First-principles data

With r2SCAN meta-GGA, we obtain for CaInAl (P6̄m2) a mean Bader effective charge QB of Ca of 1.32 e, a mean Bader effective charge QB of In of -1.42 e and a mean Bader effective charge QB of Al of 0.10 e. With r2SCAN+rVV10, we obtain for LiTl₂HgCl₅ (Cmc2₁) a mean Bader effective charge QB of Li of 0.90 e, a mean Bader effective charge QB of Tl of 0.75 e, a mean Bader effective charge QB of Hg of 0.94 e and a mean Bader effective charge QB of Cl of -0.67 e.